Y2TeSeF2 [No. 12] (+0.5% biaxial strain in the (010) plane) was studied in DFT (PBEsol), where its softest optical mode frequency at q = 0 (negative if unstable) equals 33.87 cm-1.
Pd2SiGeS8 [P-1] was studied in HSE06+D3(BJ), where its calculated band gap equals 1.06 eV.
Within rVV10, YCdNS [No. 166] is found to have a heat of formation of -0.83 eV/atom.
Within WC, BaCF [No. 12] (remark: doubtful: it includes the strain energy of another functional's geometry) is found to have a heat of formation of -1.87 eV/atom.